DFT results

crystal, space group, method, result
monoclinic potassium nickel palladium oxide (K4NiPd3O8), #12, r2SCAN+U, formation energy relative to the convex hull 78 meV/atom; ρ 5.19 g/cc
LaRhCuGaSn, P4/nmm, DFT (r2SCAN), ⟨q_Bader⟩(La) 1.56 e; ⟨q_Bader⟩(Rh) -1.07 e; ⟨q_Bader⟩(Cu) -0.40 e; ⟨q_Bader⟩(Ga) 0.27 e; ⟨q_Bader⟩(Sn) -0.37 e